DFT results

## amorphous HfO2 with 6.7 OH per nm², reaction [C4H9S]* + Ru(tmm)(CO)3 → [C4H9S]Ru(tmm)(CO)2* + CO (Ru(tmm)(CO)3 = tricarbonyl(trimethylenemethane)ruthenium) at a full inhibitor layer of butanethiol (bound by BuSH + OH* → C4H9S* + H2O; 3.3 per nm²), 1.19 nm² cell, gas at 10 Pa
transition-state theory on HSE06-D3(BJ)//r²SCAN+rVV10 results
remark: not checked against measurements; an unconfirmed saddle; one patch of a glass that a learned potential made; with estimated vibrations
log10 of the net rate per site in s⁻¹ at 150 °C, ignoring competing reactions: -13.0
log10 of the net rate per site in s⁻¹ at 250 °C, ignoring competing reactions: -10.5
log10 of the net rate per site in s⁻¹ at 350 °C, ignoring competing reactions: -8.8

## bare (0001) face of ruthenium, reaction HfCp(NMe2)3 → C11H22HfN3* + H* (by C-H scission; HfCp(NMe2)3 = (cyclopentadienyl)tris(dimethylamido)hafnium) at a full inhibitor layer of ethanethiol (bound by EtSH → C2H5S* + ½ H2; 6.3 per nm²), less one molecule per cell,, surface cell area 1.57 nm², p = 10 Pa
transition-state theory on optB88-vdW//r²SCAN+rVV10 results
remark: not checked against measurements; an unconfirmed saddle; assumes that the H is carried off; other bonds change too; the inhibitors move aside, over an unknown barrier; with estimated vibrations
log10 of the net rate per site in s⁻¹ at 150 °C, ignoring competing reactions: -18.3
log10 of the net rate per site in s⁻¹ at 250 °C, ignoring competing reactions: -16.1
log10 of the net rate per site in s⁻¹ at 350 °C, ignoring competing reactions: -14.6

## amorphous Si<sub>3</sub>N<sub>4</sub> with 4.3 NH<sub>2</sub> and 4.3 NH per 100 Å² of surface, reaction [C2H3O2]* + MoCl5 → Cl* + [C2H3O2]MoCl4 at a full inhibitor layer of acetic acid (bound by AcOH + NH2* → C2H3O2* + NH3; 4.3 per nm²), surface cell area 1.16 nm², p = 10 Pa
transition-state theory on optB88-vdW//r²SCAN+rVV10 results
remark: not checked against measurements; an unconfirmed saddle; its edge-sharing tetrahedra may be unusually reactive; one patch of a glass that a learned potential made; the slab has a lower form; with estimated vibrations
log10 of the net rate per site in s⁻¹ at 250 °C, ignoring competing reactions: -12.0
log10 of the net rate per site in s⁻¹ at 400 °C, ignoring competing reactions: -9.8
log10 of the net rate per site in s⁻¹ at 550 °C, ignoring competing reactions: -8.3

## SiOCH, modeled as methylated amorphous SiO<sub>2</sub> with 2.8 Si-CH<sub>3</sub> and 1.4 OH per nm², reaction C4H11O3Si* + H* → C4H10 + H2O3Si* at a full inhibitor layer of butyltrihydroxysilane (bound by Si(nBu)(OH)3 → SiC4H11O3* + H*; 2.8 per nm²), lateral cell area: 1.45 nm²
transition-state theory on ωB97M-V//r²SCAN+rVV10 results
remark: r2SCAN+rVV10 missed its lab check on layers' densities and losses; one patch of a glass that a learned potential made; the slab may have a lower form
log10 of the net rate per site in s⁻¹ at 150 °C, ignoring competing reactions: -17.4
log10 of the net rate per site in s⁻¹ at 250 °C, ignoring competing reactions: -11.6
log10 of the net rate per site in s⁻¹ at 350 °C, ignoring competing reactions: -7.7
log10 of the net rate per site in s⁻¹ at 450 °C, ignoring competing reactions: -4.9